Within DFT-r2SCAN, S on Si's site in diamond cubic Si [Fd-3m] (neutral) (remark: rough, as its electronic state depends on the k-points) is found to have a distance between S and its nearest Si neighbour of 2.39 Å and an interatomic distance r between S and its 2nd–4th closest Si atoms of 2.49 Å.
Within DFT-HSE06, the point defect S_N in β-N4Si3 (N 2c site on the threefold axis, -1 charge state) (remark: its small supercell probably lowers the symmetry) is found to have a distance between S and its nearest Si neighbour of 2.04 Å, a bond-stretching force constant k between S and its nearest Si neighbor of 17.0 eV/Å², a distance between S and its 2nd closest neighboring Si atom of 2.05 Å, a bond-stretching force constant between sulfur and its 2nd closest silicon atom of 16.0 eV/Å², a S–Si distance (3rd nearest Si atom) of 3.08 Å and a S–Si stretching force constant for the 3rd nearest Si atom of 0.8 eV/Å².